Simulation summary

- cubic BN in F-43m, No. 216: PBEsol Poisson's ratio (Hill average) 0.122, Vickers hardness (empirical estimate) 58.89 GPa, longitudinal speed of sound in a polycrystal 16.06 km/s, transverse speed of sound in a polycrystal 10.54 km/s, elastic Debye temperature 1905 K [experiment: Poisson's ratio = 0.12 (cubic, polycrystal, 298 K), Knoop hardness = 4700 kgf/mm² (cubic), longitudinal speed of sound = 16420 m/s (zincblende, orientational average, from measured elastic moduli), transverse speed of sound = 11200 m/s, or 11.2 km/s (zinc blende, orientational average, inelastic X-ray scattering), Debye temperature = 1700 K (zincblende, derived from infrared spectrum, infrared spectroscopy)]